Formula, Space group, Functional, Mean bond length between the Nb site and its 8 nearest neighbours [angstrom]
WNb, P21/m, PBEsol, 2.778